First-principles data

Formula	System	Method	Remark	Result
zinc blende GaN with Sr on 12.5% of the cation sites and Hf on 12.5% of the cation sites	stress-free, one quasi-random Ga36Sr6Hf6N48 cell	r2SCAN+rVV10	not checked against measurements	a-axis lattice parameter 4.670 Å
rutile TiO2 with 1 Ga for Ti and 1 P for Ti in 16 formula units	lowest arrangement found, stress-free, space group P1, the ideal rutile cell's axes a ≤ b	LDA	not checked against measurements; the rutile cell can't hold a distortion that may lower it	cell length a 4.571 Å; b 4.579 Å; c 2.911 Å; volume per formula unit 30.45 Å3; maximum deviation of the cell angles from 90° 0.8 deg
ZrO$_2$ (polar orthorhombic Pca2₁) doped with Al on 12.5% of the cation sublattice and charge-balanced by vacancies on 3.12% of O sites	(001) film, -2% epitaxial strain, one Zr$_{28}$Al$_4$O$_{62}$ SQS supercell	LDA	not checked against measurements; the polar phase is strongly distorted	a-axis lattice parameter 5.066 Å; lattice parameter b 4.884 Å; lattice parameter c 5.078 Å
sphalerite-type AlN with Ca and Ge occupying 16.7% and 16.7% of the cation sublattice, respectively	fully relaxed, single Al$_{32}$Ca$_8$Ge$_8$N$_{48}$ SQS	GGA-PBEsol	not checked against measurements	a-axis lattice parameter 4.522 Å
(In, F) co-substituted perovskite BaZrO$_3$ (1 In on Zr sites and 1 F on O sites per 8 formula units)	most stable of the arrangements considered, mechanically free, symmetry Pm, pseudocubic a, b, c from shortest to longest	GGA-PBEsol	not checked against measurements; its symmetry isn't settled	cell length a 4.166 Å; b 4.192 Å; c 4.193 Å; volume per formula unit 73.22 Å3; average cation–anion–cation bond angle between linked octahedra 170.6 deg
calcium and germanium co-doped GaN, hexagonal BN-like polymorph with planarity enforced, 25% and 25% of cation sites respectively	fully relaxed, single Ga$_{24}$Ca$_{12}$Ge$_{12}$N$_{48}$ SQS	r2SCAN+rVV10	not checked against measurements	a-axis lattice parameter 3.488 Å; lattice parameter c 4.662 Å
CaTiO$_3$ (perovskite, 8 f.u.) with 1 Zn-for-Ti and 2 Ta-for-Ti substitutions	lowest-energy configuration found, zero stress, space group P1, pseudocubic axes with a ≤ b ≤ c	LDA	not checked against measurements	cell length a 3.788 Å; b 3.806 Å; c 3.819 Å; volume per formula unit 55.04 Å3; average cation–anion–cation bond angle between linked octahedra 150.9 deg; maximum deviation of the cell angles from 90° 1.6 deg
rock salt Zn0.67Mg0.33O with Al on 4.17% of the cation sites and compensating vacancies on 2.08% of the cation sites	stress-free, one quasi-random Zn29Mg16Al2O48 cell	GGA-PBEsol	not checked against measurements	a-axis lattice parameter 4.237 Å
polar o-ZrO$_2$ co-doped on the cation sublattice with Ba (3.12%) and Mo (3.12%)	fully relaxed, single Zr$_{30}$BaMoO$_{64}$ SQS	HSE06	not checked against measurements	a-axis lattice parameter 5.340 Å; lattice parameter b 5.082 Å; lattice parameter c 5.119 Å
zinc and germanium co-doped GaN, hexagonal BN-like polymorph with planarity enforced, 8.33% and 8.33% of cation sites respectively	fully relaxed, single Ga$_{40}$Zn$_4$Ge$_4$N$_{48}$ SQS	r2SCAN+rVV10	not checked against measurements	a-axis lattice parameter 3.303 Å; lattice parameter c 4.696 Å
perovskite superlattice with SrTiO$_3$ and CaTiO$_3$ layered parallel to the (110) plane	3 and 1 cation planes in turn, stress-free, space group Pnc2, pseudocubic axes a ≤ b	GGA-PBEsol	not checked against measurements	cell length a 3.861 Å; b 3.861 Å; c 3.905 Å; volume per formula unit 58.23 Å3; average cation–anion–cation bond angle between linked octahedra 164.2 deg
(Zn, La) co-substituted perovskite BaTiO$_3$ (1 Zn on Ti sites and 2 La on Ba sites per 8 formula units)	most stable configuration found, fully relaxed, monoclinic Cm, pseudocubic a ≤ b ≤ c	r2SCAN+rVV10	not checked against measurements	cell length a 3.961 Å; b 3.997 Å; c 3.997 Å; volume per formula unit 63.27 Å3; average cation–anion–cation bond angle between linked octahedra 172.7 deg; maximum deviation of the cell angles from 90° 0.3 deg
a (111) superlattice of perovskite SrTiO3 and BaZrO3	1 and 1 cation planes in turn, stress-free, space group P1, pseudocubic axes a ≤ b ≤ c	GGA-PBEsol	not checked against measurements; its symmetry isn't settled	cell length a 4.027 Å; b 4.027 Å; c 4.056 Å; volume per formula unit 65.76 Å3; average cation–anion–cation bond angle between linked octahedra 171.2 deg
sphalerite-type ZnO with Li and Y occupying 8.33% and 8.33% of the cation sublattice, respectively	fully relaxed, single Zn$_{40}$Li$_4$Y$_4$O$_{48}$ SQS	LDA	not checked against measurements	a-axis lattice parameter 4.526 Å
polar o-ZrO$_2$ co-doped on the cation sublattice with Ca (3.12%) and W (3.12%)	fully relaxed, single Zr$_{30}$CaWO$_{64}$ SQS	HSE06	not checked against measurements	a-axis lattice parameter 5.278 Å; lattice parameter b 5.061 Å; lattice parameter c 5.090 Å
rutile TiO2 with 2 Sc for Ti and 1 O vacancy in 8 formula units	lowest arrangement found, (101) film clamped to the lattice of IrO2, space group P1, the ideal rutile cell's axes	LDA	not checked against measurements; the film keeps a shear from its dopants' order	cell length a 4.604 Å; b 4.442 Å; c 3.044 Å